Task: estimate the HSE06-D3(BJ) on r2SCAN+rVV10 geometries result for a bilayer van der Waals heterostructure of MgCl2 on PtS2 with parallel AbC BcA stacking (stacking listed bottom to top, anions in uppercase, layers strained to a common in-plane lattice constant) (remark: not checked against measurements).
Answer: electrostatic potential difference (vacuum above minus vacuum below) 98.6 mV